| compound | system | theory | remark | Hf 4f7/2 binding energy (referenced to the vacuum level of the adsorbate-free surface, calibrated to one measured line) [eV] |
|---|---|---|---|---|
| bare m-HfO₂(001) surface | surface Hf atom (bonded to 6 O and H; 1.2 Å below the adsorbate-free surface's top heavy atom) beside reacted B2H6 (split into BH2 (on Hf and O) and BH4 (on Hf)), adsorbed at a surface density of 0.95 × 10¹⁴ per cm² | r2SCAN ΔSCF on r2SCAN+rVV10 geometries | its lab check passed, but had no case like this; the surface is metastable, as it has a lower form; its calibration, in a metal, may not carry over; other products may be lower; less sure for a transition metal in a compound | 22.35 |